Q: What does DFT-HSE06 give for a (11-20) slab of InAl<sub>3</sub>As<sub>3</sub>Sb (space group P3m1) (8.3 Å thick film)?
A: The mean nearest-neighbour distance is 2.483 Å, the slab thickness between the outermost nuclei is 7.136 Å and the minimum interatomic distance is 2.398 Å.

Task: estimate the DFT-r2SCAN result for a (010) slab of MoCoNi<sub>2</sub>Si<sub>5</sub> (space group Imm2) (5.7 Å thick film).
Answer: mean nearest-neighbour distance 2.305 Å, slab thickness between the outermost nuclei 3.953 Å and minimum interatomic distance 2.252 Å

Task: estimate the DFT-r2SCAN result for the (110) surface of BiO2 (space group C2/c) (15.4 Å film).
Answer: mean nearest-neighbour distance 2.104 Å, slab thickness between the outermost nuclei 14.65 Å and minimum interatomic distance 2.041 Å

Q: What does DFT-PBEsol give for a (10-10) slab of TaMoFe<sub>4</sub> (space group P-3m1) (8.1 Å thick film)?
A: The mean nearest-neighbour distance is 2.403 Å, the slab thickness between the outermost nuclei is 6.874 Å and the minimum interatomic distance is 2.216 Å.